[r2SCAN-D4//ωB97X-D3(BJ)] dissociative electron capture by gaseous Mg(SiH3)Cl to give Mg(SiH3) + Cl⁻ (remark: not checked against measurements): 0 K thermochemical limit for the reaction = 1.22 eV
[B2GP-PLYP-D3(BJ)//ωB97X-D3(BJ)] the gas-phase dissociative electron attachment e⁻ + GaMe2(CH2Ph) → GaMe2⁻ + CH2Ph (remark: not checked against measurements; spin-contaminated): 0 K thermochemical limit for the reaction = 1.97 eV
[CCSD(T)//ωB97X-D3(BJ)] BBr(SH)⁺ + Br + 2e⁻ channel in electron ionization of gaseous BBr2(SH) (remark: not checked against measurements): 0 K thermochemical limit for the reaction = 11.30 eV
[PBE0-D3(BJ)//ωB97X-D3(BJ)] gas-phase dissociative electron attachment e⁻ + GaMe(NMe2) → GaMe + NMe2⁻ (remark: not checked against measurements): 0 K thermochemical limit for the reaction = 1.14 eV
[CCSD(T)//ωB97X-D3(BJ)] dissociative electron attachment to gas-phase Ru(C2H4)(CO) producing Ru(CO)⁻ and C2H4 (remark: not checked against measurements; some of this molecule's thresholds have a large triples correction; a ground state's spin is unsure; spin-contaminated): 0 K thermochemical limit for the reaction = 0.31 eV
[ωB97M-V//ωB97X-D3(BJ)] dissociative electron capture by gaseous CoBr3 to give CoBr2 + Br⁻ (remark: not checked against measurements): 0 K thermochemical limit for the reaction = -2.21 eV
[r2SCAN-D4//ωB97X-D3(BJ)] the gas-phase dissociative ionization e⁻ + Si(tBu)F3 → Si(tBu)F2⁺ + F + 2 e⁻ (remark: not checked against measurements): 0 K thermochemical limit for the reaction = 14.23 eV
[B2GP-PLYP-D3(BJ)//ωB97X-D3(BJ)] dissociative electron attachment to gas-phase MoCl2(NH2) producing MoCl2⁻ and NH2 (remark: not checked against measurements): 0 K thermochemical limit for the reaction = 1.34 eV
[PBE0-D3(BJ)//ωB97X-D3(BJ)] gas-phase dissociative electron attachment e⁻ + Zn(OH)(acac) → Zn(acac)⁻ + OH, acac: acetylacetonato (remark: not checked against measurements): 0 K thermochemical limit for the reaction = 2.75 eV
[r2SCAN-D4//ωB97X-D3(BJ)] ionizing collision of an electron with a free CClBr3 molecule producing CClBr2 + Br⁺ + 2e: 0 K thermochemical limit for the reaction = 13.90 eV
[r2SCAN-D4//ωB97X-D3(BJ)] reaction MnCl(CO)(g) + e⁻ → MnCl⁻(g) + CO⁺(g) + e⁻ (remark: not checked against measurements): 0 K thermochemical limit for the reaction = 13.68 eV
[B2GP-PLYP-D3(BJ)//ωB97X-D3(BJ)] gas-phase DI process e⁻ + Ta(SiCl3)Cl4 → 2e⁻ + TaCl4⁺ + SiCl3 (remark: not checked against measurements): 0 K thermochemical limit for the reaction = 9.22 eV
[PBE0-D3(BJ)//ωB97X-D3(BJ)] gas-phase dissociative electron attachment e⁻ + WO2(OEt)2 → WO2(OEt)⁻ + OEt (remark: not checked against measurements; a structure keeps a stray imaginary mode): 0 K thermochemical limit for the reaction = 2.57 eV
[ωB97M-V//ωB97X-D3(BJ)] electron-impact fragmentation of GeH2Cl2 gas into the cation GeH2Cl⁺ and the atomic anion Cl⁻ (remark: not checked against measurements): 0 K thermochemical limit for the reaction = 8.42 eV
[CCSD(T)//ωB97X-D3(BJ)] gas-phase dissociative ionization e⁻ + TeH(iPr) → Te(iPr)⁺ + H + 2 e⁻ (remark: not checked against measurements): 0 K thermochemical limit for the reaction = 10.80 eV
[ωB97M-V//ωB97X-D3(BJ)] electron-impact fragmentation of AsOCl3 gas into the cation AsOCl2⁺ and the atomic anion Cl⁻ (remark: not checked against measurements): 0 K thermochemical limit for the reaction = 8.85 eV
[CCSD(T)//ωB97X-D3(BJ)] the gas-phase dissociative ionization e⁻ + PH2(vinyl) → PH(vinyl) + H⁺ + 2 e⁻ (remark: not checked against measurements): 0 K thermochemical limit for the reaction = 16.84 eV
[PBE0-D3(BJ)//ωB97X-D3(BJ)] gas-phase dissociative ionization e⁻ + Ga(C5Me5)Me2 → GaMe2 + C5Me5⁺ + 2 e⁻ (remark: not checked against measurements): 0 K thermochemical limit for the reaction = 9.29 eV
[CCSD(T)//ωB97X-D3(BJ)] gas-phase ion-pair formation e⁻ + Nb(NMe2) → Nb⁺ + NMe2⁻ + e⁻ (remark: not checked against measurements; an atom's spin-orbit lowering may be too small): 0 K thermochemical limit for the reaction = 9.82 eV
[r2SCAN-D4//ωB97X-D3(BJ)] the gas-phase dissociative ionization e⁻ + AlH(SiMe3) → AlH + SiMe3⁺ + 2 e⁻ (remark: not checked against measurements): 0 K thermochemical limit for the reaction = 7.98 eV
[B2GP-PLYP-D3(BJ)//ωB97X-D3(BJ)] gas-phase dissociative electron attachment e⁻ + WCp2H → WCp2⁻ + H (remark: not checked against measurements): 0 K thermochemical limit for the reaction = 2.49 eV
[CCSD(T)//ωB97X-D3(BJ)] the gas-phase dissociative ionization e⁻ + BCl3(OH2) → BCl3 + H2O⁺ + 2 e⁻ (remark: not checked against measurements): 0 K thermochemical limit for the reaction = 12.74 eV
[r2SCAN-D4//ωB97X-D3(BJ)] gas-phase ion-pair formation e⁻ + HfCpF3 → HfF3⁺ + Cp⁻ + e⁻ (remark: not checked against measurements): 0 K thermochemical limit for the reaction = 10.55 eV
[ωB97M-V//ωB97X-D3(BJ)] B(OH)2⁺ + H + 2e⁻ channel in electron ionization of gaseous BH(OH)2 (remark: not checked against measurements): 0 K thermochemical limit for the reaction = 11.19 eV
[B2GP-PLYP-D3(BJ)//ωB97X-D3(BJ)] the gas-phase dissociative ionization e⁻ + AcOtBu → tBu + OAc⁺ (rearranged) + 2 e⁻, parent molecule: tert-butyl acetate (remark: this method's mean absolute error is over its lab check's limit): 0 K thermochemical limit for the reaction = 11.27 eV
[r2SCAN-D4//ωB97X-D3(BJ)] gas-phase dissociative electron attachment e⁻ + ZnMe(O2CH) → Zn(O2CH) + CH3⁻ (remark: not checked against measurements): 0 K thermochemical limit for the reaction = 3.04 eV
[PBE0-D3(BJ)//ωB97X-D3(BJ)] electron-induced dipolar dissociation of gaseous ZrCl2(OH)2 into ZrCl2(OH)⁺ and OH⁻ (remark: not checked against measurements): 0 K thermochemical limit for the reaction = 11.03 eV
[r2SCAN-D4//ωB97X-D3(BJ)] gas-phase dissociative ionization e⁻ + SH(NMe2) → SH⁺ + NMe2 + 2 e⁻ (remark: not checked against measurements): 0 K thermochemical limit for the reaction = 12.64 eV
[PBE0-D3(BJ)//ωB97X-D3(BJ)] gas-phase dissociative ionization e⁻ + Ta(NEtMe)3 → Ta(NEtMe)2⁺ (rearranged) + NEtMe + 2 e⁻ (remark: not checked against measurements; a ground state's spin is unsure): 0 K thermochemical limit for the reaction = 8.86 eV
[CCSD(T)//ωB97X-D3(BJ)] electron-impact fragmentation of GeOBr gas into the cation GeBr⁺ and the atomic anion O⁻ (remark: not checked against measurements): 0 K thermochemical limit for the reaction = 10.03 eV
[r2SCAN-D4//ωB97X-D3(BJ)] gas-phase dissociative electron attachment e⁻ + GaF3(NHMe2) → GaF2(NHMe2)⁻ (as loosely held pieces) + F (remark: not checked against measurements): 0 K thermochemical limit for the reaction = 3.67 eV
[B2GP-PLYP-D3(BJ)//ωB97X-D3(BJ)] the gas-phase dissociative ionization e⁻ + EtC≡CEt → CH3CH2CCCH2⁺ + CH3 + 2 e⁻, parent molecule: 3-hexyne (remark: this method's mean absolute error is over its lab check's limit): 0 K thermochemical limit for the reaction = 10.89 eV